First-principles data

Crystal & System & Method & Remark & Result \\
\hline
parallel-plate capacitor of wurtzite-type AlN(0001) with both Al(111) plates grounded & 8 cation planes thick, fcc Al strained to fit the film, abrupt single-domain model, polarized from bottom to top, with one N vacancy in the layer of cation plane 4 from the bottom, one per 58 Å², neutral cell & r²SCAN+rVV10 & not checked against measurements; an electrode reconstructed & E$_f$(vacancy) (vs. N$_2$ at 0 K, uncorrected) 6.02 eV; Bader electron transfer from the defect to the bottom electrode atoms 0.34; number of electrons accepted from the defect by the atoms of the top electrode itself, from Bader charge analysis -0.09 \\
wurtzite AlN(0001) capacitor with shorted RuAl(110) electrodes & 8 cation planes thick, CsCl-type RuAl strained to fit the film, abrupt single-domain model, polarized from bottom to top, with one N vacancy in the outermost layer at the bottom interface, one per 83 Å², neutral cell & RPBE on r²SCAN+rVV10 geometries & not checked against measurements; the electrode is strained by up to 6.2%; an electrode reconstructed & E$_f$(vacancy) (vs. N$_2$ at 0 K, uncorrected) 1.64 eV \\
RuO$_2$/AlN/RuO$_2$ stack in short circuit ((0001)-oriented wurtzite film, O-terminated (101) electrodes) & 8 cation planes thick, rutile RuO2 strained to fit the film, single domain, polarized from bottom to top, with one N vacancy in the outermost layer at the top interface, one per 50 Å², neutral cell & r²SCAN+rVV10 & not checked against measurements; an electrode reconstructed & E$_f$(vacancy) (vs. N$_2$ at 0 K, uncorrected) 4.35 eV; Bader electron transfer from the defect to the bottom electrode atoms 0.02; number of electrons accepted from the defect by the atoms of the top electrode itself, from Bader charge analysis 0.56 \\
parallel-plate capacitor of wurtzite-type Al$_{0.67}$Sc$_{0.33}$N(0001) with both Mo(110) plates grounded & 8 cation planes thick, ordered alloy with zigzag chains of the rarer cation, bcc Mo strained to fit the film, abrupt single-domain model, polarized from bottom to top, with one N vacancy in the layer of cation plane 4 from the bottom, one per 83 Å², neutral cell & RPBE on r²SCAN+rVV10 geometries & not checked against measurements & E$_f$(vacancy) (vs. N$_2$ at 0 K, uncorrected) 3.66 eV \\